Simulation summary

Compound	Symmetry	Case	Method	Remark	Result
LiBiGe3Te5	R3m, rhombohedral	(0001) surface plane	r²SCAN+rVV10	may be polar	γ_surf 0.6 J m-2
Ti2NbO6	P42/mnm	neutral O vacancy, O-rich	r²SCAN	-	defect formation enthalpy ΔHf 5.9 eV
Sc2MgGe2	P4/mbm, tetragonal	-	r²SCAN	-	G 67 GPa; Young's modulus 160 GPa
La4TeS3	P6_3/mmc, hexagonal	-	r²SCAN+rVV10	-	formation energy from the elements -2.3 eV per atom